Computed values

formula	symmetry	system	functional	mean NN distance [angstrom]	average nearest-neighbor distance at the 5-coordinate Cd site [angstrom]
Cd2 Lu1 O6 Sb1	C2/m	lattice parameters set to Ca2LuSbO6 values	r2SCAN	2.065	2.362